Formula	System	Method	Remark	Result
methylated amorphous SiO2 (a model of SiOCH), with 2.8 Si-CH3 and 1.4 OH per nm²	bis(ethylbenzene)molybdenum adsorbed, 1.45 nm² cell	r2SCAN+rVV10	one patch of a glass that a learned potential made; the slab may have a lower form	shortest distance from the molecule's Mo to the surface's H 2.75 Å; net Bader charge of the adsorbed molecule 0.06 e
H-passivated Si(100)-2×1 with each dimer atom bonded to one H	MoOF4 adsorbed, slab cell with a surface area of 1.18 nm²	r2SCAN+rVV10	an electron probably moves on adsorption	shortest distance from the molecule's Mo to the surface's H 2.26 Å
amorphous WO3, OH coverage 4.1 nm⁻² (native WOx model)	bis(cyclopentadienyl)dihydridomolybdenum adsorbed, slab cell with a surface area of 1.46 nm²	r2SCAN+rVV10	one patch of a glass that a learned potential made	shortest distance from the molecule's Mo to the surface's H 2.46 Å; net Bader charge of the adsorbed molecule 0.22 e